Simulation summary

Cd₂GeAs₄ (Pnma), lead substitutional on germanium, 1/4 substitution by r2SCAN+rVV10 → ΔE_sub 0.7 eV
Sc₃Cu₂ (P4/mmm), (110) face, film 9.1 angstroms in thickness by r2SCAN+D3(BJ)-ATM → density of states within about 0.2 eV of the Fermi energy 1.092 states/eV per atom
CdZn₂Te₃ (Imm2) by bond-order (force field) (remark: without LO-TO splitting) → highest phonon wavenumber at q = 0 (without LO–TO splitting) 240 cm⁻¹
Ti₂Ta₂Zn (Fmmm), (100) face, film 5.2 angstroms in thickness by HSE (remark: doubtful: it includes the strain energy of another functional's geometry) → specific surface energy 2.2 J/m^2
stannite CZGeS (I4̄2m), titanium substitutional on copper, 1/10 substitution by r²SCAN (remark: doubtful: the moment doesn't fit the electron count, so bands are partly filled on this k-mesh) → computed widest gap in the density of states around EF 0.253 eV, computed E_gap (HOMO-LUMO) 0.000 eV; vs experiment: undoped Cu2ZnGeS4 (stannite, I-42m): band gap = 2.25 eV (300 K, direct)
NbAl₄ (Cm) by SevenNet-l3i5 (machine-learned potential) → enthalpy of formation -0.3 eV per atom
RuPdP (F4̄3m) by WC → density of states within about 0.4 eV of the Fermi energy 0.456 states/eV per atom
Hf₁₅B₃C₂N₁₀ (Cm), widely separated impurity pair by HSE (remark: doubtful: it includes the strain energy of another functional's geometry) → E_int of the pair (< 0 for attraction) 0.034 eV
NbSe₂I₂, sheet by SCAN+rVV10 → electron affinity 4.1 eV
Zr₃Ni₄BiAsSb₂ (I222) by mBJ → computed energy gap 0.5 eV
Zr₃TiC₂Sn₂ (P3m1) by DFT-LDA → density of states within about 0.4 eV of the Fermi energy 0.432 states/eV per atom
Pd₆AuIn₈ (R3̄), neutral gold-on-palladium antisite defect, 30-atom supercell, elemental reference states by GGA-PBEsol → formation energy E_f 0.6 eV
InGa2As3 (P1) by HSE → computed widest gap in the density of states around EF 0.929 eV, computed E_gap (HOMO-LUMO) 0.929 eV
Eu₂CN₂Cl₂ (C2/m) by HSE → net magnetic moment μ 2.0 μB/atom
CaAs2 (P21/m) by SevenNet-0 (machine-learned potential) (remark: doubtful: it relaxed to a cell whose proportions differ from the given one's by over 8%) → enthalpy of formation -0.7 eV per atom
VFe₂Pt₂, (001) film, t_film ≈ 8 Å, surface ∥ parent {110}_tet, Ni replacing the outermost Pt by r²SCAN (remark: doubtful) → work function φ 4.5 eV
Ag₃Cu (P6̄m2), (112̄0) face, film 5.6 angstroms in thickness by r2SCAN+D4 → density of states within about 0.2 eV of the Fermi energy 0.361 states/eV per atom
YSc4Ir5 (P4/mmm), (110) surface, 9.1 Å film by N12 → work function φ 3.7 eV
La₄Al₃Ga (C2/m) by PET-OMAD-S (machine-learned potential) → ω_max(Γ) of the simulation cell 301.8 cm⁻¹, mixing enthalpy with respect to Cmcm LaAl and Cmcm LaGa 11.72 meV atom⁻¹
FeCo₄Ga₅ (P4/mmm), (101) face, film 11.1 angstroms in thickness by GGA-PBEsol → net magnetic moment μ 0.2 μB/atom
YPt₂Cu (P4/mmm), neutral copper vacancy, 32-atom supercell, elemental reference states by HSE (remark: doubtful: it includes the strain energy of another functional's geometry) → formation energy E_f 0.9 eV
V4C2Si (Cmcm), neutral C vacancy, 42-atom cell by HSE → density of states within about 0.4 eV of the Fermi energy 0.420 states/eV per atom
Pb₄Sb₂O (I4mm) by TM → volume 28 Å3/atom
MgCdS2 (P-4m2), (100) surface, 18.3 Å film by HISS → computed energy gap 3.5 eV